DFT results

Task: estimate the PET-OMAD-S (machine-learned potential) result for Si5S6 [C2/m, #12] (ε_[100] = +1.6%, uniaxial).
Answer: total energy per atom referenced to zero strain 1.023 meV atom⁻¹ and uniaxial stress (tension positive) 1.181 GPa

Q: What does r2SCAN give for silver(I) dicyanamide [Pnma, #62] (ε_biax = -3% in the (001) plane)?
A: The total energy per atom referenced to zero strain is 2.812 meV atom⁻¹ and the direction-averaged in-plane stress σ_ip (positive for tension) is -0.882 GPa.

Task: estimate the MACE-MPA-0 (machine-learned potential) result for TlMnF3 [Pm-3m] (+2% uniaxial strain along [001], other dimensions held).
Answer: total energy per atom referenced to zero strain 1.807 meV atom⁻¹ and uniaxial stress (tension positive) 1.742 GPa

Task: estimate the PBEsol result for Zn2HgTe3 [P1] (+1.2% uniaxial strain along [001]).
Answer: total energy per atom referenced to zero strain 0.690 meV atom⁻¹ and uniaxial stress (tension positive) 0.687 GPa

Task: estimate the MS-PBEl result for Mn2C [Pnnm, #58] (ε_[010] = +1.6%, uniaxial) (remark: doubtful).
Answer: total energy per atom referenced to zero strain 1.486 meV atom⁻¹ and uniaxial stress (tension positive) 3.585 GPa

Q: What does HSE06 give for Ti3Te4 [R-3, #148] (ε_biax = +1% in the (0001) plane)?
A: The total energy per atom referenced to zero strain is 0.250 meV atom⁻¹ and the direction-averaged in-plane stress σ_ip (positive for tension) is 0.431 GPa.

Q: What does CHGNet 0.3.0 (machine-learned potential) give for TiRh [P4/mmm] (+2% biaxial strain in the (001) plane)?
A: The total energy per atom referenced to zero strain is 1.117 meV atom⁻¹ and the direction-averaged in-plane stress σ_ip (positive for tension) is 0.225 GPa.

Task: estimate the PET-OMAD-S (machine-learned potential) result for NbPt [Pmma, #51] ([010]–[001] shear strain: +3.6%).
Answer: total energy per atom referenced to zero strain 4.341 meV atom⁻¹ and τ 2.401 GPa